Simulation summary

We ran SevenNet-0 (machine-learned potential) on the point defect Au_Pb in PbZrO3 (lead zirconate) [Imma] (sublattice concentration 1/8) and found that its substitutional energy is 3.16 eV.

When the point defect Ga_Ge (site 2 of 7) in Sn3Ge7Si6 [Cm] (sublattice concentration 1/14) is calculated with HSE06 hybrid DFT (remark: doubtful), the substitutional energy is 0.21 eV.

When Co substituting for Ni (site 1 of 2) in HfMoNi6 [P-6m2] (1 in 18) is calculated with r2SCAN meta-GGA, the substitutional energy is 0.38 eV.

We ran DFT (PBEsol) on the point defect Sc_Zr in Ga4V2Zr [I4/mmm] (sublattice concentration 1/4) and found that its substitutional energy is -0.05 eV.

When the point defect W_Mo (next to 4 S and 2 Se) in VMo3S4Se4 [Imm2] (sublattice concentration 1/6) is calculated with r²SCAN+rVV10, the substitutional energy is 0.28 eV.

When Bi substituting for Sn (site 5 of 5) in SiSn [Cm] (1 in 15) is calculated with PET-OMat-S (machine-learned potential), the substitutional energy is 0.78 eV.

When the point defect K_Sr in AuSrP [P213] (sublattice concentration 1/8) is calculated with BEEF-vdW, the substitutional energy is 1.65 eV.

We ran DFT-LDA on Sn substituting for Ga (site 1 of 2) in Ga4Al2P3As3 [P-4m2] (1 in 16) (remark: doubtful: it includes the strain energy of another functional's geometry) and found that its substitutional energy is 1.49 eV.

When the point defect Mn_Cu in rhombohedral CuLaO3 (sublattice concentration 1/8) is calculated with r2SCAN meta-GGA (remark: doubtful: the cells may be in different spin or electronic states, so their differences needn't come from the stated change), the substitutional energy is -5.20 eV.

When the point defect Ta_Mo in Mo2ZrB4 [C2/m] (sublattice concentration 1/10) is calculated with rMS-RPBEl (remark: doubtful: it includes the strain energy of another functional's geometry), the substitutional energy is -0.86 eV.

We ran DFT (PBEsol) on the point defect Ta_Hf in InMn4Hf [F-43m] (sublattice concentration 1/4) and found that its substitutional energy is 0.24 eV.

We ran TM on the point defect Hf_Ta in Rh6VTa [P4/mmm] (sublattice concentration 1/4) (remark: doubtful: it includes the strain energy of another functional's geometry) and found that its substitutional energy is -0.67 eV.

When the point defect Zn_Co in AlCo2Ta [Fm-3m] (sublattice concentration 1/16) is calculated with DFT (PBEsol), the substitutional energy is 1.27 eV.

We ran r2SCAN meta-GGA on the point defect Sn_Si (site 4 of 4) in WSi4C5 [R3m] (sublattice concentration 1/16) (remark: doubtful: the cells may differ in a second way, such as a distortion that only some of them made, so their differences needn't come from the stated change) and found that its substitutional energy is 2.94 eV.

We ran HSE06 hybrid DFT on Si substituting for P (site 1 of 3) in In7N3P3As [Cm] (1 in 6) (remark: doubtful: it includes the strain energy of another functional's geometry) and found that its substitutional energy is 1.93 eV.

When the point defect Ga_Mo in Mo3Mg2O8 [P63mc] (sublattice concentration 1/6) is calculated with HSE06 hybrid DFT (remark: doubtful: a label or description may not fit the structure that was computed), the substitutional energy is 1.35 eV.

We ran PET-OMat-S (machine-learned potential) on Ga substituting for Zn (next to 2 S and 2 Se) in Cd2Zn3S2Se3 [Imm2] (1 in 9) and found that its substitutional energy is 0.87 eV.

When the point defect Si_Ga in GaPtMg2O6 [R3] (sublattice concentration 1/4) is calculated with r2SCAN meta-GGA, the substitutional energy is -3.04 eV.

When Sb substituting for Bi in RhBiS [P213] (1 in 8) is calculated with HSE06 hybrid DFT (remark: doubtful: it includes the strain energy of another functional's geometry), the substitutional energy is -0.57 eV.

We ran DFT (PBEsol) on the point defect W_Mo (site 1 of 2) in Mo2Hg2O7 [P-1] (sublattice concentration 1/8) (remark: doubtful: two programs disagree under PBEsol) and found that its substitutional energy is -0.76 eV.

We ran PET-OMAD-S (machine-learned potential) on Li substituting for Ag (next to 12 Ag) in ZrAg5 [C2/m] (1 in 30) and found that its substitutional energy is -0.65 eV.

When the point defect Si_Ga in MAX-phase GaV2C (sublattice concentration 1/8) is calculated with DFT-LDA (remark: doubtful: it includes the strain energy of another functional's geometry), the substitutional energy is -0.17 eV.

We ran r²SCAN+SOC on the point defect W_Si in Ta2Si (ditantalum silicide) [I4/mcm] (sublattice concentration 1/8) (remark: doubtful: it includes the strain energy of another functional's geometry) and found that its substitutional energy is 3.36 eV.

When Pb substituting for Nb (site 1 of 2) in NbS3-I [P-1] (1 in 8) is calculated with HSE06+D3(BJ) (remark: doubtful: it includes the strain energy of another functional's geometry), the substitutional energy is 4.23 eV.

When the point defect Cd_Tl (site 1 of 2) in Tl6SI4 [P4/mnc] (sublattice concentration 1/24) is calculated with HSE06 hybrid DFT, the substitutional energy is 1.15 eV.

We ran SOGGA11 on the point defect As_S (site 1 of 3) in orthorhombic copper zinc germanium sulfide (sublattice concentration 1/16) (remark: doubtful: it includes the strain energy of another functional's geometry) and found that its substitutional energy is 1.05 eV.

We ran HSE06 hybrid DFT on the point defect P_O (site 3 of 5) in BaTiO3 (barium titanate) [C2221] (sublattice concentration 1/18) (remark: doubtful: it includes the strain energy of another functional's geometry) and found that its substitutional energy is 6.93 eV.

We ran DFT (PBEsol) on the point defect Li_Au (11-fold site) in Al2Au7Mg [Fmmm] (sublattice concentration 1/21) and found that its substitutional energy is -0.17 eV.

When Cl substituting for O in Cs2TeO2F4 [C2/m] (1 in 8) is calculated with DFT (PBEsol), the substitutional energy is 0.73 eV.

We ran DFT (PBEsol) on the point defect Cl_Se (site 1 of 2) in Sc2Se3 (scandium(III) selenide) [C2/m] (sublattice concentration 1/18) (remark: doubtful) and found that its substitutional energy is -0.69 eV.

We ran rMS-RPBEl on the point defect Pd_Nb in A15 PtNb3 [Pm-3n] (sublattice concentration 1/24) (remark: doubtful: it includes the strain energy of another functional's geometry) and found that its substitutional energy is -0.16 eV.

We ran DFT (PBEsol) on the point defect Pt_Ag (6-fold site) in Ag5La [P6/mmm] (sublattice concentration 1/30) (remark: doubtful) and found that its substitutional energy is -1.03 eV.